Calculated properties

When a KLaTi2O6(100) slab (I-42m, tetragonal) (slab thickness = 5.5 Å) is calculated with PBE, the valence band maximum below the vacuum level is 4.99 eV. When the (001) surface of RbF (Fm-3m) (16.4 Å film) is calculated with LDA, the valence band maximum below the vacuum level is 6.07 eV. We ran revPBE+D3(BJ) on an InAlSb2(110) slab (I-42d, tetragonal) (slab thickness = 9.0 Å) and found that its valence band maximum below the vacuum level is 4.50 eV. We ran LDA on the (010) surface of Cd3ZnS2Se2 (Cm) (4.1 Å film) and found that its valence band maximum below the vacuum level is 6.17 eV. When the (010) surface of Li2PdO2 (Immm) (7.6 Å film) is calculated with HSE06@PBE, the valence band maximum below the vacuum level is 5.46 eV. We ran HSE06 on a 2D slab of HfTiGe2Te8 (Cm, monoclinic) (layer count 2) and found that its valence band maximum below the vacuum level is 5.01 eV. We ran r2SCAN+D3(BJ) on a 2D slab of Ga2TeSe (R3m, rhombohedral) (1 ML) (remark: doubtful) and found that its valence band maximum below the vacuum level is 5.30 eV. When an InAl2P3(010) slab (Imm2, orthorhombic) (slab thickness = 5.9 Å) is calculated with PBEsol, the valence band maximum below the vacuum level is 5.56 eV. We ran PBEsol on the (010) surface of SnGeSb2Te5 (Cm) (6.1 Å film) and found that its valence band maximum below the vacuum level is 4.38 eV. When a TaNbO5(100) slab (Pmn2_1, orthorhombic) (slab thickness = 9.6 Å) is calculated with HSE06@PBE, the valence band maximum below the vacuum level is 7.43 eV. When a 2D slab of PbHgTe2 (R3m, rhombohedral) (layer count 3) is calculated with r2SCAN+D3(BJ) (remark: doubtful), the valence band maximum below the vacuum level is 5.17 eV. When the (010) surface of GeSiN2O (Cm) (9.0 Å film) is calculated with PBE, the valence band maximum below the vacuum level is 6.52 eV. When a Sb4Se3Te3(010) slab (C2/m, monoclinic) (slab thickness = 8.3 Å) is calculated with PBE, the valence band maximum below the vacuum level is 5.04 eV. When a SiSn(10-10) slab (P6_3mc, hexagonal) (3.7 Å thick hydrogen-passivated film) is calculated with r2SCAN, the valence band maximum below the vacuum level is 5.03 eV. When an In2CS(11-20) slab (R3m, rhombohedral) (slab thickness = 9.6 Å) is calculated with PBE, the valence band maximum below the vacuum level is 4.72 eV. When a half-Heusler ScNiSb(110) slab (slab thickness = 10.7 Å) is calculated with r2SCAN, the valence band maximum below the vacuum level is 3.86 eV. When a CsGaSe3(010) slab (P2_1/c, monoclinic) (slab thickness = 19.2 Å) is calculated with PBE0@PBE, the valence band maximum below the vacuum level is 5.33 eV. When an In3Cu5O4(100) slab (P2, monoclinic) (slab thickness = 4.5 Å) is calculated with PBE, the valence band maximum below the vacuum level is 4.25 eV. When a ferroelectric LiNbO3(11-20) slab (slab thickness = 10.3 Å) is calculated with PBEsol, the valence band maximum below the vacuum level is 6.99 eV. We ran PBE on an InAlPAs(11-20) slab (R3m, rhombohedral) (slab thickness = 4.0 Å) and found that its valence band maximum below the vacuum level is 5.42 eV. We ran r2SCAN+rVV10 on the (001) surface of ZrTiO4 (P21) (15.4 Å film) and found that its valence band maximum below the vacuum level is 4.41 eV. We ran PBEsol on a PbZrS3(010) slab (Pnma, orthorhombic) (slab thickness = 7.4 Å) and found that its valence band maximum below the vacuum level is 5.91 eV. In the lab, GaS (P63/mmc) shows an ionisation energy of 6.5 eV. We ran r2SCAN+rVV10 on a 2D slab of GaS (R-3m, rhombohedral) (1 ML) and found that its valence band maximum below the vacuum level is 6.45 eV. When a Ga2Al3As4Sb(11-20) slab (R3m, rhombohedral) (slab thickness = 4.1 Å) is calculated with r2SCAN, the valence band maximum below the vacuum level is 5.59 eV.